Computed values

Q: What does r2SCAN give for Ba2Ru2AsPF2 [Imma]?
A: The D_calc is 6.426 g/cc, the avg. NN distance rNN is 2.484 Å, the length of lattice vector a is 5.861 Å, the b-axis length is 5.876 Å, the c lattice constant is 18.63 Å and the mean bond length at the P site for 4-fold coordination is 2.322 Å.

Q: What does PBEsol give for Bi8S9O3 [P1]?
A: The D_calc is 7.040 g/cc, the avg. NN distance rNN is 2.418 Å, the length of lattice vector a is 7.032 Å, the b-axis length is 8.421 Å, the c lattice constant is 8.834 Å and the mean bond length at the O site for 3-fold coordination is 2.249 Å.

Task: estimate the r2SCAN result for Zr2Ru2Ir3Rh [Fmmm].
Answer: D_calc 14.35 g/cc, avg. NN distance rNN 2.784 Å, length of lattice vector a 7.863 Å, b-axis length 7.887 Å, c lattice constant 7.945 Å and mean bond length at the Ir site for 12-fold coordination 2.793 Å

Q: What does HSE06 give for Ca4Mg4SiGe3 [I4mm]?
A: The D_calc is 2.941 g/cc, the avg. NN distance rNN is 2.883 Å, the length of lattice vector a is 6.225 Å, the c lattice constant is 14.68 Å, the mean bond length at the Ge site for 9-fold coordination is 3.015 Å and the mean bond length at the Si site for 9-fold coordination is 3.008 Å.

Task: estimate the PBEsol result for Cs2AgPbBrCl5 [I4].
Answer: D_calc 4.558 g/cc, avg. NN distance rNN 2.841 Å, length of lattice vector a 7.506 Å, c lattice constant 10.84 Å, mean bond length at the Cl site for 2-fold coordination 2.654 Å and mean bond length at the Br site for 2-fold coordination 2.768 Å

Task: estimate the r2SCAN result for ZrTi5O8 [Cmmm].
Answer: D_calc 5.238 g/cc, avg. NN distance rNN 2.072 Å, length of lattice vector a 5.922 Å, b-axis length 8.312 Å, c lattice constant 5.907 Å and mean bond length at the Ti site for 6-fold coordination 2.082 Å

Task: estimate the PBEsol result for Ca2Zn2SO3 [Pmm2].
Answer: D_calc 4.399 g/cc, avg. NN distance rNN 2.197 Å, length of lattice vector a 3.243 Å, b-axis length 5.141 Å, c lattice constant 6.589 Å and mean bond length at the O site for 6-fold coordination 2.363 Å

Q: What does r2SCAN give for Ni2Cu3Al2In3 [Cm]?
A: The D_calc is 7.676 g/cc, the avg. NN distance rNN is 2.493 Å, the length of lattice vector a is 12.32 Å, the b-axis length is 4.209 Å, the c lattice constant is 7.069 Å and the β (conventional cell) is 123.5 degrees.

Task: estimate the PBEsol result for lithium thiophosphate (Li3PS4) [I-42m].
Answer: D_calc 1.953 g/cc, avg. NN distance rNN 2.193 Å, length of lattice vector a 5.545 Å, c lattice constant 9.958 Å and mean shortest distance from S to any other atom 2.052 Å

Task: estimate the r2SCAN result for Mg2HfTi3O10 [Cm].
Answer: D_calc 4.665 g/cc, avg. NN distance rNN 1.917 Å, length of lattice vector a 9.865 Å, b-axis length 3.802 Å, c lattice constant 10.07 Å and β (conventional cell) 90.89 degrees

Task: estimate the HSE06 result for aluminum vanadate (AlVO4) [Fd-3m].
Answer: D_calc 3.619 g/cc, avg. NN distance rNN 1.717 Å, length of lattice vector a 8.046 Å and mean bond length at the Al site for 8-fold coordination 2.561 Å

Q: What does r2SCAN give for Cu2InGa3Te8 [F222]?
A: The D_calc is 5.738 g/cc, the avg. NN distance rNN is 2.607 Å, the length of lattice vector a is 11.69 Å, the b-axis length is 11.69 Å, the c lattice constant is 12.47 Å and the mean bond length at the Ga site for 4-fold coordination is 2.640 Å.

Q: What does r2SCAN give for SrSO2 [Aea2]?
A: The D_calc is 3.845 g/cc, the avg. NN distance rNN is 1.851 Å, the length of lattice vector a is 6.104 Å, the b-axis length is 6.611 Å, the c lattice constant is 6.492 Å and the mean shortest distance from S to any other atom is 1.604 Å.

In experiments on Ag2GeS3 (orthorhombic, Cmc21), the density is 4.828 g/cm³ (calculated from lattice parameters, X-ray).
Task: estimate the r2SCAN result for Ag2GeS3 [P21/c].
Answer: D_calc 4.802 g/cc, avg. NN distance rNN 2.318 Å, length of lattice vector a 6.684 Å, b-axis length 6.716 Å, c lattice constant 13.42 Å and β (conventional cell) 118.0 degrees

Q: What does r2SCAN give for Pt4Mg5Ga [C2/m]?
A: The D_calc is 8.969 g/cc, the avg. NN distance rNN is 2.649 Å, the length of lattice vector a is 13.23 Å, the b-axis length is 4.377 Å, the c lattice constant is 7.563 Å and the β (conventional cell) is 124.8 degrees.

Q: What does r2SCAN give for Cu2ZnGa2Se5 [Cm]?
A: The D_calc is 5.476 g/cc, the avg. NN distance rNN is 2.402 Å, the length of lattice vector a is 20.55 Å, the b-axis length is 3.956 Å, the c lattice constant is 5.637 Å and the β (conventional cell) is 105.9 degrees.